Relaxed structures from a DFT study of these cases, among others:
- the reaction HCl(g) → HCl(surface, split or whole) on hydroxylated monoclinic ZrO2(-111), with 4.5 bridging OH per nm², after adsorbing 0.8 HCl per nm²
- the removal of one surface atom as H2O(g) on hydroxylated monoclinic ZrO2(-111), with 4.5 bridging OH per nm², after adsorbing 0.8 HCl per nm²
- the reaction HCl(g) → HCl(surface, split or whole) on hydroxylated monoclinic ZrO2(-111), with 4.5 bridging OH per nm², after adsorbing 1.5 HCl per nm²
- the removal of one surface atom as H2O(g) on hydroxylated monoclinic ZrO2(-111), with 4.5 bridging OH per nm², after adsorbing 1.5 HCl per nm²
- the reaction HCl(g) → HCl(surface, split or whole) on hydroxylated monoclinic ZrO2(-111), with 4.5 bridging OH per nm², after adsorbing 3.0 HCl per nm²
- the removal of one surface atom as H2O(g) on hydroxylated monoclinic ZrO2(-111), with 4.5 bridging OH per nm², after adsorbing 3.0 HCl per nm²
- the reaction HCl(g) → HCl(surface, split or whole) on hydroxylated monoclinic ZrO2(-111), with 4.5 bridging OH per nm², after adsorbing 4.5 HCl per nm²
- the removal of one surface atom as ZrCl4(g) on hydroxylated monoclinic ZrO2(-111), with 4.5 bridging OH per nm², after adsorbing 4.5 HCl per nm²

They can include metastable forms and reference structures, such as a clean host or a free molecule. Learned potentials proposed many of the starting structures, and made any amorphous part.

The starting surface (H12O78Zr36), relaxed in r2SCAN+rVV10 with the first 45 atoms held:
126
Lattice="11.9703 0 0 -4.9808 11.1149 0 0 0 30" pbc="T T F"
H 0.136 2.003 2.001
H 6.455 5.707 2.001
H 0.808 9.414 2
H 7.439 2.711 2.131
H 1.79 6.416 2.131
H -3.862 10.115 2.135
O -0.314 2.757 2.399
O 6.005 6.461 2.4
O 0.357 10.167 2.4
O 7.946 3.331 2.665
O 2.297 7.037 2.664
O -3.355 10.739 2.665
O 10.665 0.424 3.315
O 5.014 4.129 3.315
O -0.636 7.834 3.316
O 4.149 0.677 3.63
O 8.146 0.699 3.563
Zr 9.684 2.355 3.648
O -1.501 4.382 3.631
O 2.496 4.404 3.561
Zr 4.033 6.059 3.648
O -3.155 8.109 3.562
O 4.819 8.087 3.63
Zr -1.617 9.764 3.647
Zr 3.741 2.632 4.046
Zr -1.91 6.337 4.046
Zr 4.411 10.042 4.046
Zr 6.226 0.108 4.101
Zr 0.575 3.813 4.1
Zr 6.894 7.518 4.101
O 1.751 2.014 4.175
O 8.07 5.719 4.178
O 2.42 9.424 4.178
Zr 0.501 0.4 4.405
Zr 6.821 4.106 4.405
Zr 1.17 7.811 4.405
O 5.89 2.14 4.743
O 0.24 5.845 4.743
O 6.559 9.55 4.743
O -0.659 2.231 5.026
O 5.661 5.936 5.027
O 0.01 9.641 5.027
O 8.57 3.07 5.241
O 2.919 6.775 5.241
O -2.731 10.48 5.24
O 3.798 3.017 5.988
O -1.853 6.721 5.988
O 4.467 10.426 5.988
O 6.685 0.195 6.319
O 1.035 3.9 6.318
O 7.355 7.605 6.319
O 0.241 0.316 6.546
O 6.562 4.021 6.546
O 0.911 7.726 6.547
Zr 5.562 2.031 6.845
Zr -0.089 5.736 6.844
Zr 6.231 9.441 6.845
O 4.246 0.464 7.007
O -1.404 4.169 7.007
O 4.916 7.874 7.008
Zr -0.284 2.341 7.171
Zr 6.036 6.046 7.171
Zr 0.386 9.751 7.171
Zr 8.62 3.559 7.262
Zr 2.969 7.264 7.263
Zr -2.681 10.969 7.262
O 9.743 1.727 7.424
O 4.092 5.432 7.424
O -1.558 9.137 7.425
Zr 8.425 0.16 7.585
Zr 2.774 3.865 7.585
Zr -2.876 7.57 7.585
O 1.776 1.877 7.885
O 8.097 5.581 7.884
O 2.446 9.287 7.885
O 7.302 1.997 8.11
O 1.652 5.701 8.11
O -3.998 9.406 8.11
O 4.538 2.88 8.44
O -1.113 6.584 8.44
O 5.207 10.289 8.441
O -0.225 2.842 9.197
O 6.096 6.548 9.197
O 0.445 10.253 9.197
O 8.999 3.662 9.396
O 3.349 7.367 9.396
O -2.302 11.072 9.396
O 8.096 0.052 9.69
O 2.446 3.757 9.69
O -3.204 7.462 9.69
Zr 1.528 1.783 10.024
Zr 7.849 5.488 10.024
Zr 2.198 9.193 10.025
O 0.269 0.18 10.245
O 6.589 3.885 10.245
O 0.939 7.59 10.243
Zr 7.766 2.087 10.327
Zr 2.116 5.792 10.327
Zr -3.535 9.497 10.327
Zr 4.602 3.265 10.378
Zr -1.048 6.97 10.378
Zr 5.272 10.675 10.378
O 9.839 1.518 10.798
Zr -1.349 3.545 10.788
O 4.189 5.223 10.798
Zr 4.971 7.25 10.788
O -1.462 8.928 10.798
Zr -0.68 10.954 10.788
O 5.844 1.497 10.87
O 0.194 5.202 10.87
O 6.514 8.907 10.871
O 3.326 1.767 11.115
O -2.324 5.472 11.116
O 3.996 9.177 11.116
O 0.394 2.563 11.764
O 6.714 6.268 11.764
O 1.063 9.973 11.764
O 8.647 3.146 12.028
O 2.997 6.85 12.028
O -2.655 10.555 12.028
H 0.903 3.184 12.294
H 7.224 6.889 12.295
H 1.573 10.594 12.295
H 1.873 0.191 12.428
H 8.194 3.896 12.429
H 2.544 7.6 12.429

The surface at one coverage (ClH13O78Zr36), relaxed in r2SCAN+rVV10 with the first 45 atoms held:
128
Lattice="11.9703 0 0 -4.9808 11.1149 0 0 0 30" pbc="T T F"
H 0.136 2.003 2.001
H 6.455 5.707 2.001
H 0.808 9.414 2
H 7.439 2.711 2.131
H 1.79 6.416 2.131
H -3.862 10.115 2.135
O -0.314 2.757 2.399
O 6.005 6.461 2.4
O 0.357 10.167 2.4
O 7.946 3.331 2.665
O 2.297 7.037 2.664
O -3.355 10.739 2.665
O 10.665 0.424 3.315
O 5.014 4.129 3.315
O -0.636 7.834 3.316
O 4.149 0.677 3.63
O 8.146 0.699 3.563
Zr 9.684 2.355 3.648
O -1.501 4.382 3.631
O 2.496 4.404 3.561
Zr 4.033 6.059 3.648
O -3.155 8.109 3.562
O 4.819 8.087 3.63
Zr -1.617 9.764 3.647
Zr 3.741 2.632 4.046
Zr -1.91 6.337 4.046
Zr 4.411 10.042 4.046
Zr 6.226 0.108 4.101
Zr 0.575 3.813 4.1
Zr 6.894 7.518 4.101
O 1.751 2.014 4.175
O 8.07 5.719 4.178
O 2.42 9.424 4.178
Zr 0.501 0.4 4.405
Zr 6.821 4.106 4.405
Zr 1.17 7.811 4.405
O 5.89 2.14 4.743
O 0.24 5.845 4.743
O 6.559 9.55 4.743
O -0.659 2.231 5.026
O 5.661 5.936 5.027
O 0.01 9.641 5.027
O 8.57 3.07 5.241
O 2.919 6.775 5.241
O -2.731 10.48 5.24
O 3.789 2.994 5.996
O -1.848 6.725 5.987
O 4.464 10.423 5.982
O 6.676 0.199 6.315
O 1.037 3.89 6.327
O 7.352 7.6 6.313
O 0.25 0.32 6.541
O 6.56 4.017 6.545
O 0.91 7.721 6.545
Zr 5.558 2.032 6.849
Zr 6.227 9.442 6.841
Zr -0.09 5.736 6.856
O -1.402 4.175 7.017
O 4.922 7.874 7.038
O 4.246 0.46 7.052
Zr -0.282 2.337 7.172
Zr 6.039 6.036 7.171
Zr 0.4 9.74 7.156
Zr 8.619 3.564 7.26
Zr 2.971 7.253 7.258
Zr -2.68 10.959 7.279
O 9.736 1.744 7.403
O 4.082 5.42 7.4
O -1.552 9.142 7.442
Zr 8.427 0.172 7.576
Zr 2.772 3.856 7.599
Zr -2.875 7.567 7.571
O 1.775 1.85 7.918
O 8.104 5.583 7.882
O 2.468 9.28 7.857
O 7.301 2 8.114
O 1.65 5.694 8.114
O -4.002 9.408 8.093
O -1.112 6.607 8.448
O 5.236 10.374 8.408
O 4.544 2.889 8.455
O -0.23 2.816 9.198
O 6.069 6.439 9.19
O 0.482 10.225 9.177
O 8.984 3.663 9.399
O 3.337 7.354 9.392
O -2.37 11.042 9.503
O 8.102 0.039 9.671
O 2.427 3.74 9.701
O -3.2 7.463 9.672
Zr 7.822 5.481 10.036
Zr 2.228 9.167 10.012
Zr 1.5 1.78 10.063
O 0.913 7.591 10.235
Zr 7.794 2.086 10.331
O 6.59 3.868 10.321
Zr 2.083 5.781 10.338
Zr -3.603 9.425 10.333
Zr 4.588 3.264 10.396
Zr -1.079 7.018 10.392
Zr 5.247 10.653 10.362
O 0.285 0.143 10.5
O 6.383 8.824 10.517
Zr -0.564 10.983 10.744
O 5.849 1.481 10.837
O 9.83 1.515 10.792
Zr -1.353 3.584 10.785
O 0.147 5.21 10.802
O 4.166 5.204 10.802
Zr 4.96 7.24 10.774
O -1.534 9.022 10.901
O 3.314 1.739 11.13
O -2.339 5.507 11.108
O 3.983 9.185 11.145
O 6.723 6.339 11.748
O 1.131 9.934 11.701
O 0.339 2.604 11.779
O 8.696 3.162 12.033
O 2.969 6.852 12.01
H 0.057 1.839 12.294
H 7.234 6.972 12.277
H 8.252 3.912 12.447
H 2.521 7.596 12.427
H 1.558 10.399 12.425
Cl -3.766 9.201 12.916
O -1.226 10.935 12.96
H 3.278 0.65 13.097
H -1.887 10.219 13.11

The surface at one coverage (ClH13O78Zr36), relaxed in r2SCAN+rVV10 with the first 45 atoms held:
128
Lattice="11.9703 0 0 -4.9808 11.1149 0 0 0 30" pbc="T T F"
H 0.136 2.003 2.001
H 6.455 5.707 2.001
H 0.808 9.414 2
H 7.439 2.711 2.131
H 1.79 6.416 2.131
H -3.862 10.115 2.135
O -0.314 2.757 2.399
O 6.005 6.461 2.4
O 0.357 10.167 2.4
O 7.946 3.331 2.665
O 2.297 7.037 2.664
O -3.355 10.739 2.665
O 10.665 0.424 3.315
O 5.014 4.129 3.315
O -0.636 7.834 3.316
O 4.149 0.677 3.63
O 8.146 0.699 3.563
Zr 9.684 2.355 3.648
O -1.501 4.382 3.631
O 2.496 4.404 3.561
Zr 4.033 6.059 3.648
O -3.155 8.109 3.562
O 4.819 8.087 3.63
Zr -1.617 9.764 3.647
Zr 3.741 2.632 4.046
Zr -1.91 6.337 4.046
Zr 4.411 10.042 4.046
Zr 6.226 0.108 4.101
Zr 0.575 3.813 4.1
Zr 6.894 7.518 4.101
O 1.751 2.014 4.175
O 8.07 5.719 4.178
O 2.42 9.424 4.178
Zr 0.501 0.4 4.405
Zr 6.821 4.106 4.405
Zr 1.17 7.811 4.405
O 5.89 2.14 4.743
O 0.24 5.845 4.743
O 6.559 9.55 4.743
O -0.659 2.231 5.026
O 5.661 5.936 5.027
O 0.01 9.641 5.027
O 8.57 3.07 5.241
O 2.919 6.775 5.241
O -2.731 10.48 5.24
O 3.801 3.043 5.979
O -1.853 6.727 5.985
O 4.476 10.44 5.989
O 6.68 0.183 6.315
O 1.035 3.9 6.308
O 7.354 7.603 6.319
O 0.246 0.315 6.541
O 6.563 4.03 6.54
O 0.917 7.729 6.55
Zr -0.092 5.733 6.841
Zr 5.542 2.041 6.869
Zr 6.229 9.447 6.857
O 4.241 0.461 6.999
O -1.408 4.165 7.004
O 4.911 7.886 7.001
Zr -0.27 2.335 7.13
Zr 6.045 6.039 7.152
Zr 0.396 9.751 7.179
Zr 8.616 3.55 7.266
Zr 2.969 7.283 7.265
Zr -2.674 10.964 7.256
O 9.761 1.732 7.446
O -1.555 9.131 7.435
O 4.104 5.461 7.455
Zr 8.421 0.163 7.578
Zr 2.802 3.865 7.586
Zr -2.879 7.564 7.588
O 1.787 1.881 7.872
O 8.103 5.568 7.896
O 2.463 9.302 7.896
O 7.306 1.99 8.059
O 1.659 5.699 8.091
O -3.995 9.406 8.116
O 4.507 2.894 8.445
O -1.15 6.547 8.433
O 5.226 10.315 8.461
O -0.181 2.883 9.151
O 6.145 6.648 9.16
O 0.469 10.28 9.188
O 8.982 3.629 9.449
O 3.326 7.405 9.436
O -2.295 11.08 9.389
O 8.131 0.095 9.697
O 2.458 3.792 9.71
O -3.199 7.452 9.709
Zr 1.57 1.785 10.013
Zr 7.86 5.461 10.038
O 6.537 3.927 10.061
O 0.887 7.605 10.064
Zr 2.182 9.209 10.062
O 0.266 0.225 10.237
Zr 7.683 2.079 10.323
Zr 2.083 5.82 10.271
Zr -3.517 9.512 10.326
Zr -1.072 6.978 10.366
Zr 5.268 10.758 10.4
Zr 4.562 3.344 10.468
O 5.747 1.492 10.672
Zr -1.241 3.567 10.678
Zr 5.061 7.34 10.683
O 0.177 5.216 10.799
O 4.12 5.39 10.836
O -1.465 8.928 10.8
Zr -0.668 11.002 10.767
O 6.541 8.96 10.873
O 9.8 1.633 10.98
O 3.296 1.791 11.123
O -2.327 5.407 11.13
O 4.05 9.207 11.06
O 0.431 2.597 11.736
O 1.054 10.031 11.735
O 6.665 6.252 11.751
O -2.645 10.575 12.018
O 7.765 2.89 12.244
H 0.958 3.195 12.277
H 1.891 0.211 12.429
H 7.189 6.754 12.383
H 1.004 9.386 12.451
H 6.271 3.294 12.632
O 5.322 3.638 12.607
Cl 2.451 7.031 12.564
H 5.428 4.6 12.663
H 8.348 2.463 12.877

The surface at one coverage (Cl2H14O78Zr36), relaxed in r2SCAN+rVV10 with the first 45 atoms held:
130
Lattice="11.9703 0 0 -4.9808 11.1149 0 0 0 30" pbc="T T F"
H 0.136 2.003 2.001
H 6.455 5.707 2.001
H 0.808 9.414 2
H 7.439 2.711 2.131
H 1.79 6.416 2.131
H -3.862 10.115 2.135
O -0.314 2.757 2.399
O 6.005 6.461 2.4
O 0.357 10.167 2.4
O 7.946 3.331 2.665
O 2.297 7.037 2.664
O -3.355 10.739 2.665
O 10.665 0.424 3.315
O 5.014 4.129 3.315
O -0.636 7.834 3.316
O 4.149 0.677 3.63
O 8.146 0.699 3.563
Zr 9.684 2.355 3.648
O -1.501 4.382 3.631
O 2.496 4.404 3.561
Zr 4.033 6.059 3.648
O -3.155 8.109 3.562
O 4.819 8.087 3.63
Zr -1.617 9.764 3.647
Zr 3.741 2.632 4.046
Zr -1.91 6.337 4.046
Zr 4.411 10.042 4.046
Zr 6.226 0.108 4.101
Zr 0.575 3.813 4.1
Zr 6.894 7.518 4.101
O 1.751 2.014 4.175
O 8.07 5.719 4.178
O 2.42 9.424 4.178
Zr 0.501 0.4 4.405
Zr 6.821 4.106 4.405
Zr 1.17 7.811 4.405
O 5.89 2.14 4.743
O 0.24 5.845 4.743
O 6.559 9.55 4.743
O -0.659 2.231 5.026
O 5.661 5.936 5.027
O 0.01 9.641 5.027
O 8.57 3.07 5.241
O 2.919 6.775 5.241
O -2.731 10.48 5.24
O 3.79 3.019 5.986
O -1.848 6.728 5.987
O 4.473 10.436 5.982
O 6.671 0.185 6.309
O 1.036 3.891 6.317
O 7.352 7.595 6.315
O 0.253 0.318 6.536
O 6.562 4.027 6.54
O 0.916 7.723 6.549
Zr 5.541 2.041 6.872
Zr -0.094 5.734 6.854
Zr 6.226 9.447 6.851
O 4.241 0.457 7.042
O -1.405 4.173 7.017
O 4.917 7.887 7.034
Zr -0.268 2.331 7.13
Zr 6.048 6.032 7.158
Zr 0.41 9.741 7.163
Zr 8.614 3.555 7.264
Zr 2.972 7.268 7.26
Zr -2.672 10.952 7.271
O 9.754 1.75 7.424
O 4.092 5.446 7.425
O -1.548 9.133 7.449
Zr 8.423 0.176 7.569
Zr 2.799 3.854 7.599
Zr -2.875 7.56 7.577
O 1.784 1.851 7.904
O 8.113 5.569 7.897
O 2.487 9.293 7.871
O 7.305 1.995 8.057
O 1.656 5.691 8.102
O -3.997 9.403 8.095
O 5.252 10.399 8.426
O 4.512 2.901 8.453
O -1.139 6.577 8.45
O -0.19 2.856 9.152
O 6.111 6.537 9.162
O 0.505 10.248 9.166
O 3.312 7.38 9.434
O 8.974 3.627 9.458
O -2.359 11.04 9.489
O 8.14 0.091 9.678
O 2.435 3.764 9.719
O -3.195 7.459 9.694
Zr 1.546 1.777 10.049
Zr 7.83 5.462 10.05
Zr 2.211 9.182 10.044
O 6.542 3.911 10.118
O 0.873 7.606 10.114
Zr 7.716 2.079 10.336
Zr 2.065 5.798 10.288
Zr -3.579 9.443 10.328
Zr -1.094 7.02 10.394
Zr 5.25 10.733 10.38
O 0.286 0.189 10.472
Zr 4.55 3.331 10.479
O 6.417 8.891 10.521
O 5.758 1.493 10.636
Zr -1.245 3.595 10.669
Zr 5.034 7.321 10.685
Zr -0.561 11.023 10.728
O 0.146 5.224 10.752
O 4.11 5.338 10.818
O -1.53 9.015 10.903
O 9.791 1.635 10.996
O 3.284 1.741 11.133
O -2.339 5.438 11.123
O 4.035 9.214 11.083
O 0.377 2.632 11.745
O 6.682 6.33 11.745
O 1.158 10.046 11.667
H 0.095 1.873 12.268
O 7.722 2.834 12.278
H 7.206 6.897 12.33
Cl 2.558 7.014 12.545
H 1.133 9.598 12.517
H 6.252 3.245 12.649
O 5.282 3.545 12.637
H 5.318 4.499 12.796
H 8.297 2.419 12.926
Cl -3.762 9.289 12.91
O -1.175 10.914 12.953
H -1.92 10.277 13.087
H 3.461 0.668 13.197

The surface at one coverage (Cl2H14O78Zr36), relaxed in r2SCAN+rVV10 with the first 45 atoms held:
130
Lattice="11.9703 0 0 -4.9808 11.1149 0 0 0 30" pbc="T T F"
H 0.136 2.003 2.001
H 6.455 5.707 2.001
H 0.808 9.414 2
H 7.439 2.711 2.131
H 1.79 6.416 2.131
H -3.862 10.115 2.135
O -0.314 2.757 2.399
O 6.005 6.461 2.4
O 0.357 10.167 2.4
O 7.946 3.331 2.665
O 2.297 7.037 2.664
O -3.355 10.739 2.665
O 10.665 0.424 3.315
O 5.014 4.129 3.315
O -0.636 7.834 3.316
O 4.149 0.677 3.63
O 8.146 0.699 3.563
Zr 9.684 2.355 3.648
O -1.501 4.382 3.631
O 2.496 4.404 3.561
Zr 4.033 6.059 3.648
O -3.155 8.109 3.562
O 4.819 8.087 3.63
Zr -1.617 9.764 3.647
Zr 3.741 2.632 4.046
Zr -1.91 6.337 4.046
Zr 4.411 10.042 4.046
Zr 6.226 0.108 4.101
Zr 0.575 3.813 4.1
Zr 6.894 7.518 4.101
O 1.751 2.014 4.175
O 8.07 5.719 4.178
O 2.42 9.424 4.178
Zr 0.501 0.4 4.405
Zr 6.821 4.106 4.405
Zr 1.17 7.811 4.405
O 5.89 2.14 4.743
O 0.24 5.845 4.743
O 6.559 9.55 4.743
O -0.659 2.231 5.026
O 5.661 5.936 5.027
O 0.01 9.641 5.027
O 8.57 3.07 5.241
O 2.919 6.775 5.241
O -2.731 10.48 5.24
O 3.801 3.011 5.989
O -1.849 6.735 5.99
O 4.472 10.414 5.987
O 6.686 0.19 6.311
O 1.029 3.892 6.315
O 7.351 7.607 6.333
O 0.243 0.309 6.541
O 6.566 4.019 6.545
O 0.915 7.731 6.544
Zr 5.548 2.033 6.842
Zr -0.114 5.758 6.881
Zr 6.221 9.441 6.876
O 4.239 0.477 7.016
O -1.406 4.17 7.01
Zr -0.268 2.321 7.135
O 4.913 7.873 7.054
Zr 0.401 9.744 7.148
Zr 8.629 3.574 7.242
Zr 6.054 6.049 7.18
Zr 2.973 7.253 7.277
Zr -2.68 10.967 7.259
O 9.738 1.734 7.43
O 4.088 5.437 7.422
O -1.546 9.158 7.436
Zr 8.459 0.127 7.576
Zr 2.775 3.863 7.57
Zr -2.84 7.553 7.615
O 1.788 1.869 7.874
O 8.119 5.582 7.869
O 2.45 9.27 7.9
O 7.292 1.986 8.094
O 1.655 5.697 8.079
O -3.986 9.399 8.107
O 4.58 2.937 8.463
O -1.116 6.606 8.485
O 5.199 10.308 8.462
O -0.228 2.819 9.141
O 0.493 10.329 9.148
O 6.107 6.457 9.199
O 8.919 3.656 9.393
O -2.364 11.098 9.444
O 3.297 7.353 9.504
O 8.133 0.069 9.687
O 2.419 3.736 9.661
O -3.214 7.458 9.726
Zr 1.515 1.763 10.039
Zr 7.828 5.485 10.043
O 0.176 0.234 10.127
Zr 2.167 9.18 10.055
Zr 7.676 2.059 10.179
Zr 2.064 5.74 10.276
O 0.909 7.585 10.26
Zr -3.61 9.493 10.264
Zr 4.56 3.315 10.418
O 6.608 3.86 10.51
Zr 5.19 10.754 10.492
Zr -1.278 3.627 10.633
O 0.114 5.163 10.64
Zr -1.105 7.025 10.557
O 6.419 8.967 10.719
O -1.545 9.06 10.727
Zr -0.615 10.998 10.691
O 5.805 1.477 10.764
Zr 5.041 7.336 10.837
O 4.084 5.266 10.857
O 3.323 1.785 11.106
O 9.551 1.78 11.075
O -2.366 5.373 11.128
O 3.936 9.21 11.111
O 0.305 2.58 11.738
O 6.833 6.403 11.675
O 0.953 9.949 11.734
H 0.619 9.209 12.277
H 0.819 3.089 12.376
O 2.108 5.953 12.459
H 6.793 6.127 12.593
Cl -3.13 10.537 12.605
H 10.888 0.958 12.703
O 5.833 11.105 12.674
H 2.987 6.384 12.761
O 4.359 7.107 12.794
H 6.752 10.795 12.831
H 1.324 6.396 12.859
Cl -0.54 7.295 13.078
H 4.238 7.96 13.227

The surface at one coverage (Cl4H16O78Zr36), relaxed in r2SCAN+rVV10 with the first 45 atoms held:
134
Lattice="11.9703 0 0 -4.9808 11.1149 0 0 0 30" pbc="T T F"
H 0.136 2.003 2.001
H 6.455 5.707 2.001
H 0.808 9.414 2
H 7.439 2.711 2.131
H 1.79 6.416 2.131
H -3.862 10.115 2.135
O -0.314 2.757 2.399
O 6.005 6.461 2.4
O 0.357 10.167 2.4
O 7.946 3.331 2.665
O 2.297 7.037 2.664
O -3.355 10.739 2.665
O 10.665 0.424 3.315
O 5.014 4.129 3.315
O -0.636 7.834 3.316
O 4.149 0.677 3.63
O 8.146 0.699 3.563
Zr 9.684 2.355 3.648
O -1.501 4.382 3.631
O 2.496 4.404 3.561
Zr 4.033 6.059 3.648
O -3.155 8.109 3.562
O 4.819 8.087 3.63
Zr -1.617 9.764 3.647
Zr 3.741 2.632 4.046
Zr -1.91 6.337 4.046
Zr 4.411 10.042 4.046
Zr 6.226 0.108 4.101
Zr 0.575 3.813 4.1
Zr 6.894 7.518 4.101
O 1.751 2.014 4.175
O 8.07 5.719 4.178
O 2.42 9.424 4.178
Zr 0.501 0.4 4.405
Zr 6.821 4.106 4.405
Zr 1.17 7.811 4.405
O 5.89 2.14 4.743
O 0.24 5.845 4.743
O 6.559 9.55 4.743
O -0.659 2.231 5.026
O 5.661 5.936 5.027
O 0.01 9.641 5.027
O 8.57 3.07 5.241
O 2.919 6.775 5.241
O -2.731 10.48 5.24
O 3.795 3.009 5.993
O -1.853 6.717 5.977
O 4.469 10.417 5.981
O 6.675 0.182 6.313
O 1.033 3.893 6.328
O 7.337 7.59 6.309
O 0.251 0.328 6.544
O 6.564 4.021 6.543
O 0.915 7.715 6.545
Zr 5.541 2.038 6.867
Zr -0.095 5.735 6.851
Zr 6.223 9.449 6.851
O -1.404 4.172 7.049
O 4.247 0.46 7.05
O 4.924 7.877 7.092
Zr -0.267 2.343 7.176
Zr 6.049 6.027 7.166
Zr 0.405 9.73 7.156
Zr 8.623 3.551 7.265
Zr 2.974 7.24 7.269
Zr -2.678 10.959 7.263
O 9.738 1.744 7.409
O 4.088 5.437 7.405
O -1.556 9.139 7.416
Zr 8.428 0.166 7.554
Zr 2.804 3.853 7.611
Zr -2.879 7.571 7.554
O 1.809 1.869 7.901
O 8.109 5.568 7.886
O 2.495 9.253 7.87
O 7.302 1.996 8.083
O 1.649 5.689 8.103
O -4.006 9.404 8.066
O -1.143 6.622 8.415
O 5.235 10.403 8.421
O 4.564 2.929 8.467
O -0.215 2.778 9.202
O 6.051 6.393 9.209
O 0.487 10.202 9.154
O 8.94 3.621 9.494
O 3.323 7.297 9.529
O -2.377 10.995 9.457
O 8.101 0.042 9.645
O 2.527 3.812 9.733
O -3.213 7.479 9.656
Zr 1.501 1.754 10.036
Zr 7.823 5.445 10.035
Zr 2.208 9.158 10.018
O 0.865 7.597 10.105
Zr 7.72 2.025 10.287
Zr 1.965 5.784 10.314
Zr -3.578 9.454 10.308
O 0.258 0.17 10.404
O 6.569 3.854 10.387
Zr -1.134 7.026 10.362
O 6.399 8.903 10.448
Zr 5.217 10.748 10.378
Zr 4.58 3.193 10.507
O 5.748 1.439 10.578
O 0.064 5.22 10.595
Zr -0.587 10.955 10.721
Zr -1.28 3.612 10.828
Zr 5.12 7.405 10.751
O 9.72 1.6 10.905
O -1.55 9.015 10.913
O 3.288 1.662 11.053
O 4.076 5.347 11.136
O -2.364 5.493 11.076
O 3.996 9.207 11.105
O 0.541 2.707 11.648
O 1.153 10.005 11.639
O 6.846 6.411 11.692
H 4.1 5.176 12.094
H 7.382 6.95 12.29
O 7.625 2.159 12.497
H 1.131 9.647 12.53
H 0.532 2.51 12.588
Cl 1.889 6.602 12.774
H 6.811 2.557 12.882
Cl -3.798 9.431 12.865
H 8.421 2.526 12.955
O 4.787 7.391 13.02
O -1.069 10.942 12.981
Cl 4.844 3.304 13.168
H 3.83 7.305 13.235
H -1.898 10.44 13.159
H 3.78 0.734 13.298
Cl 10.198 3.528 13.323
H 5.248 6.675 13.475

The surface at one coverage (Cl4H16O78Zr36), relaxed in r2SCAN+rVV10 with the first 45 atoms held:
134
Lattice="11.9703 0 0 -4.9808 11.1149 0 0 0 30" pbc="T T F"
H 0.136 2.003 2.001
H 6.455 5.707 2.001
H 0.808 9.414 2
H 7.439 2.711 2.131
H 1.79 6.416 2.131
H -3.862 10.115 2.135
O -0.314 2.757 2.399
O 6.005 6.461 2.4
O 0.357 10.167 2.4
O 7.946 3.331 2.665
O 2.297 7.037 2.664
O -3.355 10.739 2.665
O 10.665 0.424 3.315
O 5.014 4.129 3.315
O -0.636 7.834 3.316
O 4.149 0.677 3.63
O 8.146 0.699 3.563
Zr 9.684 2.355 3.648
O -1.501 4.382 3.631
O 2.496 4.404 3.561
Zr 4.033 6.059 3.648
O -3.155 8.109 3.562
O 4.819 8.087 3.63
Zr -1.617 9.764 3.647
Zr 3.741 2.632 4.046
Zr -1.91 6.337 4.046
Zr 4.411 10.042 4.046
Zr 6.226 0.108 4.101
Zr 0.575 3.813 4.1
Zr 6.894 7.518 4.101
O 1.751 2.014 4.175
O 8.07 5.719 4.178
O 2.42 9.424 4.178
Zr 0.501 0.4 4.405
Zr 6.821 4.106 4.405
Zr 1.17 7.811 4.405
O 5.89 2.14 4.743
O 0.24 5.845 4.743
O 6.559 9.55 4.743
O -0.659 2.231 5.026
O 5.661 5.936 5.027
O 0.01 9.641 5.027
O 8.57 3.07 5.241
O 2.919 6.775 5.241
O -2.731 10.48 5.24
O 3.81 3.032 5.973
O -1.847 6.736 5.987
O 4.465 10.432 5.986
O 6.683 0.18 6.309
O 1.027 3.888 6.308
O 7.351 7.611 6.327
O 0.244 0.312 6.544
O 6.569 4.027 6.548
O 0.919 7.732 6.539
Zr 5.563 2.035 6.847
Zr -0.108 5.743 6.86
Zr 6.204 9.455 6.875
O 4.244 0.469 7.013
O -1.404 4.17 7.032
O 4.904 7.875 7.017
Zr 0.402 9.744 7.129
Zr -0.268 2.327 7.164
Zr 6.057 6.051 7.168
Zr 8.623 3.556 7.265
Zr 2.975 7.256 7.267
Zr -2.677 10.964 7.256
O 9.751 1.735 7.432
O 4.101 5.44 7.447
O -1.549 9.156 7.434
Zr 2.776 3.86 7.547
Zr 8.447 0.154 7.591
Zr -2.852 7.572 7.596
O 1.813 1.856 7.868
O 8.137 5.592 7.871
O 2.445 9.277 7.904
O 7.305 1.983 8.075
O 1.65 5.699 8.078
O -4.001 9.407 8.104
O 4.51 2.888 8.42
O -1.086 6.632 8.455
O 5.171 10.305 8.463
O -0.172 2.823 9.166
O 6.144 6.59 9.168
O 0.451 10.273 9.155
O 8.96 3.631 9.439
O 3.29 7.333 9.471
O -2.324 11.031 9.484
O 8.091 0.097 9.714
O 2.469 3.767 9.652
O -3.12 7.53 9.72
Zr 1.541 1.758 10.029
O 6.522 3.922 10.047
Zr 7.84 5.479 10.01
Zr 2.177 9.185 10.033
O 0.179 0.202 10.109
Zr 7.723 2.11 10.289
Zr 2.081 5.747 10.269
O 0.923 7.6 10.341
Zr -3.689 9.51 10.282
Zr 4.558 3.363 10.357
Zr -1.063 6.919 10.477
Zr 5.175 10.777 10.488
O 5.773 1.542 10.621
O 0.122 5.18 10.6
Zr 4.443 0.011 10.661
Zr -1.25 3.574 10.742
O 6.427 8.93 10.681
Zr 5.059 7.321 10.779
O 9.726 1.674 10.93
O 4.089 5.331 10.912
O -2.343 5.407 11.04
O 3.935 9.164 11.046
O 3.347 1.795 11.094
O -1.54 9.069 11.078
O 0.5 2.603 11.631
O 6.818 6.325 11.627
O 1.024 10.086 11.723
H -1.555 8.954 12.046
H 0.862 9.448 12.428
O 2.032 5.963 12.485
H 6.8 6.027 12.541
H 0.576 2.425 12.571
Cl 7.612 3.021 12.695
Cl -3.352 10.554 12.673
O 5.505 10.627 12.766
H 1.214 6.346 12.877
H 2.823 6.323 12.947
O -1.431 3.803 13.044
H 6.455 10.659 12.998
H 5.189 9.755 13.069
H 9.611 3.55 13.245
H -1.365 4.756 13.249
Cl -0.715 7.078 13.154
Cl 4.626 7.399 13.34
